DFT results

With r²SCAN+rVV10, we obtain for a C atom (in a molecule with no bond to the surface; bonded to 3 H and N; one of 6 alike) of intact adsorbed HfCp(NMe2)3 on (101)-oriented α-cristobalite SiO2 with surface concentrations of 2.4 × 10¹⁴ OSi(CH3)3/cm² and 2.4 × 10¹⁴ OH/cm² (areal coverage of 0.61 per square nanometer) (remark: one of several forms of this termination) a C-H bond length (min) of 1.09 Å, a maximum C–H bond length of 1.10 Å, a r(C-N) of 1.45 Å and a height z (z = 0 at the top heavy atom of the adsorbate-free surface) of 3.5 Å.